Calculated properties

Calculations on a Ga atom (bonded to 4 O; 3.40 Å from the defect) at interstitial H (charge -1; as H on metal; nearest metals Ga at 1.7 Å, In at 2.1 Å, Ga at 2.5 Å, Ga at 3.1 Å and Ga at 3.4 Å) in amorphous indium gallium oxide with an atomic In:Ga ratio of 1:2 with LAK on r²SCAN geometries (remark: such values missed their lab check; a learned potential made the glass; usually not the lowest form at this charge) yield a ⁷¹Ga quadrupole coupling constant (C_Q) of 16.3 MHz.

With r²SCAN on HSE06 geometries, we obtain for a Mn(Ga)-Sc(Ga) pair in wurtzite gallium(III) nitride (P6_3mc) (charge +1, spin 3/2, about Cs symmetry, nucleus: Ga with 4 N at 1.93 to 1.98 Å, 3.25 Å from the atom with the most spin, mean of 2 alike) (remark: the isotropic part lacks core polarization; in a test radical the isotropic part was over 25% off the all-electron value) an A_iso(⁶⁹Ga) of 11.8 MHz and a ⁶⁹Ga anisotropic hyperfine parameter b (A∥ = a + 2b) of 0.65 MHz.

With rev-vdW-DF2, we obtain for Ni(CH3CH(CH2)NCHCHNCH(CH3)CH3)(iPr-dad) adsorbed on Al-terminated NiAl(100) (iPr-dad: 1,4-diisopropyl-1,4-diazabutadiene) a net Bader charge of the adsorbate of -4.11 e, an adsorption-induced work function change at a coverage of one adsorbate per 1.49 nm² of -1.02 eV and a harmonic ν_max of the adsorbate of 3010 cm^-1.

Calculations on Nb self-diffusion along the Σ3 (112)[1-10] symmetric tilt grain boundary in bcc Nb with r2SCAN (remark: this method missed its lab check) yield a Nb monovacancy formation energy of 2.53 eV and a self-interstitial formation energy E_f^SIA of Nb of 3.01 eV.

Calculations on gaseous Se(OiPr)2 (name: diisopropoxoselenium) with ωB97M-V//ωB97X-D3(BJ) yield a contribution of selenium 4p atomic orbitals to the molecular orbital holding the excess electron in the relaxed anion of 58 %, a contribution of oxygen 2p atomic orbitals to the molecular orbital holding the excess electron in the relaxed anion of 35 % and a r.m.s. radius of the attached electron's orbital in the geometry-optimised anion of 1.9 Å.

Calculations on an Al atom (bonded to 4 O at 1.74 to 1.84 Å; 2.8 Å from the defect's centre; 2.8 Å into the amorphous Al2O3 from the interface) at an O vacancy (charge +2; 4.3 Å into the amorphous Al2O3 from the interface) in a stack of Al2O3/Si(001) with HSE06 (remark: one small model of the interface; includes a wider rearrangement of the stack; an unsure alignment) yield a ground-state intrinsic atomic orbital (IAO) charge on the aluminum atom of 1.37 e.

Calculations on a surface Hf atom (bonded to 4 O and 4 F; 2.4 Å below the adsorbate-free surface's top heavy atom; one of 3 alike) beside intact adsorbed Ta(NMe2)5 on fluorinated (-111) face of monoclinic-phase HfO2 carrying 18.3 fluorine atoms per square nanometer (areal coverage of 0.76 per square nanometer) with r²SCAN+rVV10 (remark: the surface is metastable, as it has a lower form; a bond of the surface opens) yield a length of the shortest hafnium–oxygen bond of 1.98 Å, a longest Hf–O bond length of 2.26 Å, a length of the shortest hafnium–fluorine bond of 2.10 Å and a longest Hf–F bond length of 2.57 Å.

With RPBE//rev-vdW-DF2, we obtain for the reaction Ir(Me-amd)(CO)2* → Ir(Me-amd)(CO)* + CO* on Ir(111) precovered with 1.9 Me-amd per nm² (1.61 nm² cell, Me-amd: N,N'-dimethylacetamidinate) (remark: the reactant is unbound in this method, so this means little) an activation energy from the adsorbed reactant of 0.09 eV.

Calculations on a Ga atom (bonded to 5 O at 1.84 to 2.12 Å) in amorphous indium gallium zinc oxide with an atomic ratio of In:Ga:Zn = 1:4:1 (quenched structure 8, no defects) with r²SCAN with semicore states (remark: such values missed their lab check; a learned potential made the glass) yield a ⁷¹Ga quadrupole coupling constant (C_Q) of 9.3 MHz.

With r2SCAN, we obtain for Ir on Zr's site in monoclinic ZrO2 (P21/c) (net spin 4 μB at charge +3 and 3 μB at charge +2) (remark: the spin is unsure; one charge would lose its carrier to a band; the host also self-traps holes; such energies were too low in their lab check) a vertical photoionization energy for hole emission from charge state +3 of 0.64 eV.

With HSE06, we obtain for substitutional S replacing the dangling-bond N of the Ga3 back-bonded site near the Al2O3–GaN(0001) interface (in the GaN, 1.3 Å away from interface 2 with Al2O3, nitrogen face (000-1)) (remark: one site in one model; not checked against measurements) a passivation reaction energy (negative if exothermic) exchanging atoms with orthorhombic S8 and N2 molecules (Fermi level at mid-gap of GaN) of -1.85 eV.

Calculations on a Zn atom (bonded to 4 O at 1.90 to 2.07 Å) (the higher in coupling of 2 such) in amorphous indium gallium zinc oxide with an atomic ratio of In:Ga:Zn = 5:1:6 (quenched structure 5, no defects) with LAK on r²SCAN geometries (remark: such values missed their lab check; a learned potential made the glass; the sign means little, as η is near 1) yield a C_Q(⁶⁷Zn) of 21.8 MHz.

With r²SCAN+rVV10, we obtain for one H2 molecule in a-MgAl2O4 (at one cell's bottleneck, in a ring of 2 Al, 2 Mg and 4 O atoms, centred 1.18 Å from the nearest atom of the undisturbed glass, closest contact H to Mg 1.86 Å, at the transition state) (remark: a learned potential made the glass; bonds of the glass change) a sum of the net Bader charges of the molecule's atoms of -0.08 e, an intramolecular bond distance of 0.762 Å, a maximum displacement d_max of any glass atom of 1.32 Å, a deformation energy of the glass of 0.66 eV and a residual strain energy after gas removal of 0.26 eV.

With CCSD(T)//ωB97X-D3(BJ), we obtain for the gas-phase dissociative electron attachment e⁻ + 4-MeOC6H4NH2 → C6H6NO (SMILES Nc1ccc([O])cc1) + CH3⁻ (parent molecule: 4-methoxyaniline) (remark: not checked against measurements) a thermochemical threshold Eth(0 K) of 2.40 eV.

Calculations on Al(C2H5)2I* on Al-terminated Al3Ti(110) with optB88-vdW//rev-vdW-DF2 (remark: the same calculation in rev-vdW-DF2 missed its lab check on binding energies; some starts fell apart, so it may be short-lived) yield a G_ads (harmonic), 10 Pa, 200 °C of -0.03 eV and a G_ads (harmonic), 10 Pa, 300 °C of 0.25 eV.

With r2SCAN, we obtain for an O atom (bonded to 1 Ga and 3 Zn; 3.25 Å from the defect) at interstitial H (charge -1; as a hydroxyl; nearest metals Ga at 2.5 Å, Zn at 2.7 Å, Ga at 2.8 Å, Zn at 2.9 Å and In at 2.9 Å) in amorphous indium gallium zinc oxide with an atomic ratio of In:Ga:Zn = 1:3:6 (remark: not checked against measurements; a learned potential made the glass; metals trap two of the electrons, and in HSE06 such forms are almost never as stable as charge +1; includes a lasting rearrangement of the glass; without the cell's charged background, about 0.2 eV higher per unit of positive charge; with the core hole its sign may differ) an initial-state contribution to the O 1s binding energy shift from the average over O atoms in the defect-free film of 0.23 eV and an initial-state chemical shift of the O 1s XPS binding energy from the same atom's defect-free value of -0.08 eV.

Calculations on an O atom (bonded to 3 Ga; 3.04 Å from the defect) at interstitial H (charge -1; as H on metal; nearest metals Ga at 1.6 Å, Ga at 2.6 Å, Ga at 2.7 Å, Ga at 2.8 Å and Zn at 2.9 Å) in amorphous gallium zinc oxide with an atomic Ga:Zn ratio of 5:1 with r2SCAN (remark: such values missed their lab check; a learned potential made the glass; usually not the lowest form at this charge) yield a nuclear quadrupole coupling constant C_Q of ¹⁷O of 6.10 MHz and an electric-field-gradient (EFG) asymmetry η of 0.12.

Calculations on the reaction H* + H* → H2(g) (recombinative desorption) at two bonded surface atoms (In-H and N-H) on otherwise unpassivated InN(11-20) surface (lateral cell area of 1.40 nm²) with ωB97M-V//r²SCAN+rVV10 (remark: not checked against measurements) yield an overall reaction energy, products separated of 1.58 eV, a reaction energy to the adsorbed products, before desorption of 1.42 eV and an energy required to desorb the gaseous product of 0.16 eV.

With r²SCAN on HSE06 geometries, we obtain for Co(Mg) in B1 magnesia (charge +2, spin 1/2, about D3d symmetry, nucleus: O with 1 Co at 1.92 Å and 5 Mg at 2.13 to 2.36 Å, 1.92 Å from the atom with the most spin, mean of 6 alike) a ¹⁷O CQ of -6.12 MHz and a Voronoi spin population of the atom of 0.002 electrons.

Calculations on a complex of added oxygen and a trivalent carbon center (back-bonded to three Si) near the interface in SiO2-covered polar-face 4H-SiC (0.9 Å from the SiO2/4H-SiC(000-1) C-face interface (interface 2), on the 4H-SiC side) with r2SCAN (remark: one site in one model; the site was built around H, so may be tight; a lower structure may be missing; the passivant also bonds to other atoms; not checked against measurements) yield an E_bind of O (isolated-atom reference, positive = stable against loss of the atom), same charge -1 with and without the atom of 3.88 eV and an O binding energy Eb (free-atom reference, positive if bound, EF at the 4H-SiC CBM) of 3.88 eV.

Calculations on the gas-phase dissociative ionization e⁻ + ScEt2(NH2) → ScEt(NH2)⁺ (rearranged) + C2H5 + 2 e⁻ with PBE0-D3(BJ)//ωB97X-D3(BJ) (remark: not checked against measurements) yield a thermochemical threshold Eth(0 K) of 8.21 eV.

With HSE06-D3(BJ)//r²SCAN+rVV10, we obtain for the reaction N-SiH2(NMe2)* + NH3 → N-SiH2(NH2)* + HNMe2 (co-reactant's ligand exchange; following N-H* + SiH2(NMe2)2 → N-SiH2(NMe2)* + HNMe2; the grafted Si is bonded to one NH of the surface) on β-Si3N4(0001) with 6.0 NH2 and 6.0 NH per nm² (1.50 nm² cell) (remark: r2SCAN+rVV10 missed its lab check on barriers) an activation energy from the adsorbed state of 1.46 eV, an E(TS) − E(separated reactants) of 1.17 eV and an Ea,rev (from adsorbed products) of 1.30 eV.

With r²SCAN+rVV10, we obtain for the reaction Se-Se + H2 → Se-H + H-Se of one molecule with one Se-Se bond in a-GeSe2 (at one 2.41 Å bond picked for a low transition state, with the attacked Se bonded to 1 Ge and 1 Se, and the leaving Se to 1 Se and 1 Ge at an angle of 96° to the bond, with the molecule beside it, before it reacts) (remark: a learned potential made the glass) a Bader effective charge of the Se being attacked of -0.26 e, a Bader charge on the leaving Se atom of -0.24 e, a partial charge (Bader) on the attacking H of the molecule of -0.01 e and a Bader charge on the transferred H atom of -0.03 e.

Calculations on an ordered monolayer of the thiol C11H25NS (R-SH → RS* + H*, R = 11-aminoundecyl, H* on a surface anion) on bare SnO2(110) in the rutile structure (coverage 4.66 molecules nm⁻², 2 per surface cell) with BEEF-vdW on rev-vdW-DF2 geometries (remark: not checked against measurements; sensitive to the slab's thickness) yield a grafting energy per molecule from the vapour onto the ungrafted surface (favourable when negative) of -1.65 eV.